At the r²SCAN+rVV10 level, hydrogen in an interstitial position (H$_{i}$) in NaSrBi$_6$ (space group Fm-3m) shows a relaxation volume Ω$_{rel}$ of an interstitial hydrogen atom of 8.7 Å3 and a change in total magnetization of the cell upon insertion of one H atom of 0.00 μ_B.